r2SCAN run on amorphous In-Ga oxide (In:Ga = 3:1), O atom (bonded to 3 In; 3.12 Å from the defect) at an O vacancy holding one H (charge -1; as H on metal; the missing O was bonded to 4 In; nearest metals In at 2.0 Å, In at 2.3 Å, In at 2.3 Å, In at 2.3 Å and In at 3.6 Å) (remark: such values missed their lab check; a learned potential made the glass; it may ionize in a larger cell; metals trap two of the electrons, and in HSE06 such forms are almost never as stable as charge +1) finished: NQCC C_Q for ¹⁷O = 4.52 MHz, electric field gradient asymmetry parameter = 0.38
r2SCAN run on amorphous Ga-Zn oxide (Ga:Zn = 1:1), O atom (bonded to 1 Ga and 3 Zn; to 1 Ga and 2 Zn without the defect; 2.63 Å from the defect) at interstitial H (charge -1; as a hydroxyl; nearest metals Zn at 2.2 Å, Zn at 2.3 Å, Ga at 2.4 Å, Ga at 2.5 Å and Zn at 2.6 Å) (remark: such values missed their lab check; a learned potential made the glass; metals trap two of the electrons; includes a lasting rearrangement of the glass) finished: NQCC C_Q for ¹⁷O = 2.61 MHz, electric field gradient asymmetry parameter = 0.67